## ZnBeSe2 (space group Pna2_1)
HSE06 hybrid DFT results
calculated minimum direct band gap: 3.64 eV
calculated band gap with SOC: 3.50 eV

## Sr7Nb2O12 (space group R32)
HSE06 hybrid DFT results
calculated minimum direct band gap: 5.09 eV

## RbNaLiCuTe2 (space group P3m1)
HSE06+D3 results
calculated minimum direct band gap: 2.21 eV
calculated band gap with SOC: 2.00 eV
mass density: 4.83 g/cc
formation energy ΔEcp relative to the most competing phases: 20 meV atom⁻¹

## TiPtSi (space group F-43m)
r2SCAN meta-GGA results
calculated minimum direct band gap: 2.06 eV